Calculated properties

## SnGaBeAg3O6 in No. 188, non-spin-polarized
r²SCAN results
ΔHf: -1.4 eV atom⁻¹

## C15 W2Hf in No. 227, (331)-oriented surface
r²SCAN results
specific surface energy: 3.4 J/m2

## CdIr5NiMgB2 in No. 10, (100)-oriented surface
PET-MAD, on structures that it relaxed and DFT didn't results
remark: on the NiIr2 side of (100), with the saddle 0.24 eV below the gas
Ea(H2O(g) dissociative adsorption, MLIP//MLIP): 0.00 eV

## CrSe2 (chromium diselenide) in No. 164
r2SCAN+rVV10 results
highest magnetic moment on any atom: 2.65 μB
μ0M: 0.44 T
unsigned degree of spin polarisation at EF: 53 %
FM stabilisation energy against the most favourable competing order: 10 meV per magnetic atom

## Sc3RuC4 in Immm, (100) surface
GGA-PBEsol results
specific surface energy: 2.3 J/m2

## BaSc2Se4 in Cmcm
GGA-PBEsol results
theoretical lowest direct bandgap: 0.77 eV

## ordered Hg0.4Cd0.6S in No. 119
r2SCAN+rVV10 results
V/N: 25 A^3/atom

## CaSb2O4 in No. 135, (100)-oriented surface
r²SCAN results
specific surface energy: 0.5 J/m2